MoAl (Pm-3m); DFT-HSE06; density of states within about 0.2 eV of the Fermi level 1.082 states/eV per atom; mean Fermi velocity 5.419 10⁵ m/s
hexagonal HfTi2 (P-62m), lattice fixed to that of HfZr2; r2SCAN+rVV10; density of states within about 0.2 eV of the Fermi level 1.104 states/eV per atom
hexagonal MoPd5 (P-62m); DFT (LDA); density of states within about 0.2 eV of the Fermi level 0.965 states/eV per atom
SrAg2GaSn (Imm2); optB88-vdW; density of states within about 0.2 eV of the Fermi level 0.495 states/eV per atom
trigonal Mg2Y2LuIn (P-3m1); rev-vdW-DF2; density of states within about 0.2 eV of the Fermi level 0.839 states/eV per atom
Sc6Sn2C (Fm-3m); DFT-PBEsol; density of states within about 0.2 eV of the Fermi level 1.007 states/eV per atom; shear modulus (Hill average) 50.41 GPa; Young's modulus (Hill average) 125.5 GPa; elastic constant C11 130.8 GPa; elastic constant C12 57.80 GPa; elastic constant C44 62.60 GPa
rhombohedral Mg2Co3Ga (R-3m), biaxial ε_∥ = -1%, (0001) plane; DFT-HSE06; density of states within about 0.2 eV of the Fermi level 0.197 states/eV per atom; spin polarisation near the Fermi level 30.24 %; largest spin moment on one atom 2.019 μB
orthorhombic TiTa2Mo3 (Cmm2); DFT (LDA); density of states within about 0.2 eV of the Fermi level 0.990 states/eV per atom
tetragonal AuCu2AsTe4 (I-42m), lattice fixed to that of AgCu2AsTe4; DFT-r2SCAN; density of states within about 0.2 eV of the Fermi level 0.291 states/eV per atom
tetragonal La2Rh2AlSi (P4mm); DFT-r2SCAN; density of states within about 0.2 eV of the Fermi level 0.449 states/eV per atom
LiTi2C (R3m); HSE12; density of states within about 0.2 eV of the Fermi level 0.654 states/eV per atom; mean Fermi velocity 2.653 10⁵ m/s
tetragonal SrRhAl6 (P4/mmm); HSE12s; density of states within about 0.2 eV of the Fermi level 0.319 states/eV per atom